Simulation summary

CrO$_{6}$SnZr [P4$_{2}$nm], 119Sn Mössbauer spectroscopy by r2SCAN → isomer shift (IS) at the Sn site relative to CaSnO$_{3}$ or SnO$_{2}$ 0.12 mm/s, quadrupolar splitting for Sn -0.47 mm/s, V$_{zz}$ at the Sn nucleus 5.69 ×10²¹ V/m², electric field gradient asymmetry η at the tin nucleus 0.08
Ag$_{2}$Au$_{6}$Zn$_{3}$ [C2/m] by r2SCAN → unscreened Drude plasma energy 7.51 eV, lowest bare plasma energy over all polarisations 6.95 eV, Q$_{LSP}$ (−ε′/ε″) at 633 nm 2.9, α$_{s}$ (opaque sample) 19 %, visible light transmittance of a 10 nm film 42 %, hyperbolic bandwidth 0.00 eV